[RPBE] CuAu3 (space group Pm-3m): bulk elastic modulus = 119 GPa
[DFT (PBEsol)] SnHfSrBaO6 (space group P4_2/m, no. 84) (remark: doubtful: it includes the strain energy of another functional's geometry): E_form = -2.87 eV/atom
[RPBE] ilmenite cadmium metastannate: reciprocal of the direction-averaged inverse hole effective mass = 2.643 m_e
[DFT (r2SCAN)] strontium disilicide (space group P4_132, no. 213), biaxially strained by +2.25% in the (001) plane: wavenumber of the lowest-lying optical phonon at the Brillouin zone centre (negative if imaginary) = 64.04 cm⁻¹
[EAM (force field)] L10 NiFe, (001) in-plane biaxial strain of +2%, no out-of-plane cell relaxation: strain energy per atom = 16.04 meV per atom, average in-plane stress (σxx + σyy)/2 (tensile > 0) = 11.50 GPa
[HSE03] Pt4S5Te2Se, sheet: calculated direct gap Eg,dir = 1.408 eV
[DFT (r2SCAN)] GeSc2Se2Te2 (space group I-4m2, no. 119), biaxially strained by -1.2% in the (001) plane: calculated direct gap Eg,dir = 0.780 eV
[DFT (PBEsol)] cobalt monoaluminide (space group P2_13, no. 198), +2.4% [110]/[001] shear strain: average nearest-neighbor distance = 2.361 angstrom, smallest first-neighbour distance of aluminum = 2.346 angstrom, longest Al bond length in the first coordination shell = 2.849 angstrom